Crystal; Space group; Case; observed; Functional; Calculated band gap [eV]
ordered Mg0.5Cd0.25Zn0.25O; Pm, monoclinic; +1.6% isotropic strain within the (001) plane; -; r²SCAN; 1.71
cinnabar-type mercuric telluride; -; -; HgTe (F-43m): band gap = 0.0 eV (300 K); WC; 0.64
half-Heusler TiPtSn; F-43m; +3% biaxial strain in the (001) plane, other dimensions held; -; HSE06; 1.19
ZrSi3C2Ge2; R3m, rhombohedral; P = 10 GPa; -; LAK; 0.00
SnGeO4; P-3m1; -; -; rev-vdW-DF2; 1.77
BaLi9Co2; P6/mmm; -; -; LDA; 0.00
gallium antimonide (GaSb); Pa-3, cubic; P = 2 GPa; GaSb (F-43m) at ambient pressure: band gap = 0.67 eV (direct); HSE06; 0.00
NaLiTe2; P63/mmc; -; -; PBEsol+D3(BJ); 0.00
Hg2SbBr; P3m1, trigonal; -; -; SCAN; 0.00
Ba4Zr3SnO12; P4/mmm; +1% biaxial strain in the (001) plane; -; PBEsol; 2.78
AgIn2Bi2; I4mm, tetragonal; lattice parameters set to CuIn2Bi2 values; -; r²SCAN; 0.00
TiCoNi2Al4; Pm, monoclinic; -; -; WC; 0.00
OsSnO; Pmn2_1, orthorhombic; +2.4% isotropic strain within the (001) plane; -; HSE06@PBE; 1.52
6H-silicon carbide; P6_3mc, hexagonal; relaxed from P63mc polymorph 2; band gap = 3.0 eV (6H, 300 K); HSEsol; 2.90
TiSiC2; Pm; Pm order with 67% unlike pairs; -; PBEsol; 0.37
wurtzite copper iodide; P6_3mc, hexagonal; -; CuI (sphalerite, F-43m): band gap = 2.95 eV (298 K, direct); HSEsol; 2.50